PBE+D3(BJ) gives the V(In)⁰ defect in hexagonal ordered In0.5Ga0.5S in P-6m2 (supercell size: 32 atoms) (remark: doubtful: the moment doesn't fit the electron count, so bands are partly filled on this k-mesh) a total spin magnetic moment of the cell of 0.563 Bohr magnetons and a maximum site-projected spin moment of 0.128 Bohr magnetons. PBEsol+D3(BJ) gives the Bi(Zn) defect (next to 4 S) in tetragonal ordered ZnS0.6Se0.4 in I-4m2 (substitution level 1/25) (remark: doubtful: the moment doesn't fit the electron count, so bands are partly filled on this k-mesh) a total spin magnetic moment of the cell of 0.751 Bohr magnetons and a maximum site-projected spin moment of 0.397 Bohr magnetons. PBE+D3(BJ) predicts that the Sb(Ge) defect in tetragonal ordered Sn0.5Ge0.5S2 in I4_1/a (substitution level 1/10) (remark: doubtful: the moment doesn't fit the electron count, so bands are partly filled on this k-mesh) has a total spin magnetic moment of the cell of 0.750 Bohr magnetons and a maximum site-projected spin moment of 0.100 Bohr magnetons. PW91 predicts that the In(Zn) defect in rhombohedral ordered Hg0.5Zn0.5Se0.5Te0.5 in R3m (substitution level 1/7) (remark: doubtful: the moment doesn't fit the electron count, so bands are partly filled on this k-mesh) has a total spin magnetic moment of the cell of 0.579 Bohr magnetons and a maximum site-projected spin moment of 0.146 Bohr magnetons. DFT (r2SCAN) predicts that the Sc(Hf) defect in tetragonal ordered Hf0.5Zr0.5O2 in I-4m2 (substitution level 1/5) has a total spin magnetic moment of the cell of 1 Bohr magnetons and a maximum site-projected spin moment of 0.110 Bohr magnetons. DFT (PBEsol) predicts that the V(Se)⁰ defect (site 3 of 4) in triclinic Bi2MnSe4 in P-1 (supercell size: 28 atoms) (remark: not the ground state) has a total spin magnetic moment of the cell of 20 Bohr magnetons and a maximum site-projected spin moment of 4.094 Bohr magnetons. DFT (PBEsol) gives the V(Zn)⁰ defect in hexagonal O3TiZn (supercell size: 40 atoms) a total spin magnetic moment of the cell of 2 Bohr magnetons and a maximum site-projected spin moment of 0.121 Bohr magnetons. DFT (PBE) gives Ga substituting for Zn in ZnS in P3m1 (1 in 18) (remark: doubtful: the moment doesn't fit the electron count, so bands are partly filled on this k-mesh) a total spin magnetic moment of the cell of 0.782 Bohr magnetons and a maximum site-projected spin moment of 0.218 Bohr magnetons.